First-principles data

Crystal  Symmetry  System  expt.  Functional  Remark  Result
Bi₅S₇  #12  -  -  HSE  -  electronic DOS in a window of about ±0.4 eV centered on the Fermi energy 0.271 states/eV per atom
Ga₄NiTi₅  #123  (110) facet, 5.9 Å thick film  -  r²SCAN  -  average nearest-neighbor distance ⟨dNN⟩ 2.698 angstrom; geometric slab thickness excluding atomic radii 4.063 angstrom; minimum interatomic distance 2.494 angstrom
MoIr3  P63/mmc  Au substituting for Ir, 1 in 18  -  r2SCAN+rVV10  -  ΔE_sub 1.83 eV
Ca2CuO3  Immm  Cl substituting for O (next to 2 Cu), 1 in 15  -  r2SCAN+D3(BJ)  -  electronic DOS in a window of about ±0.4 eV centered on the Fermi energy 0.154 states/eV per atom
CuInSn  R-3m  -  -  HSE  -  calculated Eg 0.00 eV
CuPt₃Y₂  #194  (101̄0) facet, 9.4 Å thick film  -  GGA-PBEsol  -  surface energy γ 1.79 J/m^2
A15 IrMo₃  -  -  -  optB88-vdW  -  electronic DOS in a window of about ±0.4 eV centered on the Fermi energy 1.118 states/eV per atom
Cu₇Ag  #69  -  -  r²SCAN  -  length of lattice vector a 5.193 angstrom; unit-cell edge length b 7.226 angstrom; c-axis length 10.41 angstrom
Al₇AgCa₂  #99  point defect Pb_Ag, site fraction 1/4  -  PBEsol+D3(BJ)  -  electronic DOS in a window of about ±0.4 eV centered on the Fermi energy 0.287 states/eV per atom
Co₇Fe  #225  -  -  r²SCAN  -  length of lattice vector a 7.048 angstrom
ZrTi4Ir  C2/m  (100) surface, 4.0 Å film  -  HSE  -  calculated Eg 0.00 eV
CuMgAs  #186  (101̄0) facet, 10.6 Å thick film  -  r²SCAN  -  surface energy γ 1.13 J/m^2
Zr3Mn3Ge2Si  -  (10-10) film, about 11 Å thick (on the ordered crystal's own axes), with Sn for the outermost Ge  -  vdW-DF2  -  work function Φ 3.71 eV
gamma-Ti₃O₅  -  point defect Ge_O (site 1 of 3), site fraction 1/20  -  r2SCAN+SOC  doubtful: the average over energy may be far from the value at the Fermi level itself, and can even change the other way  electronic DOS in a window of about ±0.4 eV centered on the Fermi energy 0.609 states/eV per atom
Rh₃YP  #107  -  -  r²SCAN  -  electronic DOS in a window of about ±0.2 eV centered on the Fermi energy 0.480 states/eV per atom
CdGeO₃  #15  (001) facet, 5.3 Å thick film  -  PBEsol+D3(BJ)  doubtful: it includes the strain energy of another functional's geometry  surface energy γ 1.00 J/m^2
RhFeTi₄  #123  -  -  LDA  -  electronic DOS in a window of about ±0.4 eV centered on the Fermi energy 1.013 states/eV per atom
PtMg₁₁Sr  #12  point defect Ba_Sr, site fraction 1/4  -  MACE-MPA-0 (machine-learned potential)  -  ΔE_sub -0.01 eV
Mg₂SiO₄  #36  point defect Sc_Mg (4-fold site), site fraction 1/12  undoped Mg2SiO4 (forsterite, Pnma): band gap = 8.4 eV (single crystal)  DD-r2SCANH  -  calculated max. energy gap near EF 5.807 eV; cell spin magnetic moment 1 μ_B; largest single-site spin moment (m_max) 0.805 μ_B
PtCs₂F₄Cl₂  #139  -  -  N12  -  atomic volume 24.1 Å^3/atom
β-Cu₄Ti  -  (001) facet, 12.8 Å thick film  -  HSE  -  calculated Eg 0.00 eV
CoIrZr₂  #63  -  -  r²SCAN  -  length of lattice vector a 3.339 angstrom; unit-cell edge length b 19.62 angstrom; c-axis length 4.250 angstrom; theoretical density 10.34 g/cm³; average nearest-neighbor distance ⟨dNN⟩ 2.715 angstrom; Ir–neighbour distance averaged over the 11 closest atoms 2.906 angstrom
GaIn₂Sc₃N₆  #38  -  -  GGA-PBEsol  -  length of lattice vector a 4.516 angstrom; unit-cell edge length b 4.520 angstrom; c-axis length 13.43 angstrom
Sc3AgIn2  P-3m1  -  -  BEEF-vdW  doubtful: it includes the strain energy of another functional's geometry  formation enthalpy -0.34 eV atom⁻¹
Zn₂CdS₂Te  #156  neutral point defect Vac_Te, 24-atom host supercell, chemical potentials taken from the elemental phases  -  LDA  doubtful: it includes the strain energy of another functional's geometry  E_form 3.64 eV
CoSrNa₂O₄  #82  (100) facet, 5.7 Å thick film  -  HISS  -  largest single-site spin moment (m_max) 2.208 μ_B
Cu₂NiPd  #166  (101̄0) facet, 6.0 Å thick film  -  WC  -  net spin moment 0.12 μ_B/atom
GeS2  I-42d  Si substituting for S, 1 in 20  undoped GeS2 (amorphous): optical gap = 3.07 eV  HSE  -  calculated max. energy gap near EF 1.944 eV; calculated highest occupied to lowest unoccupied eigenvalue gap 1.944 eV
Al₄Pd₃Mn  #123  (110) facet, 6.3 Å thick film  -  HSE12  -  net spin moment 0.47 μ_B/atom
AlMoTaTi  #99  (110) facet, 11.5 Å thick film  -  GAM  -  calculated Eg 0.00 eV
ordered TaPtSi₀.₇₅Ge₀.₂₅  #8  -  -  GGA-PBEsol  -  electronic DOS in a window of about ±0.4 eV centered on the Fermi energy 0.324 states/eV per atom; Hill-averaged shear modulus GH 87.04 GPa; Hill Young's modulus EH 229.9 GPa; highest Gamma-point phonon wavenumber of the calculated cell 384.8 cm⁻¹; TaPtGe–TaPtSi mixing energy (P21/m endmembers as reference) 5.363 meV/atom; VRH Poisson's ratio 0.321
MnRe3Al2  Amm2  -  -  GGA-PBEsol  doubtful: it relaxed to a cell whose proportions differ from the given one's by over 8%  bulk modulus 257 GPa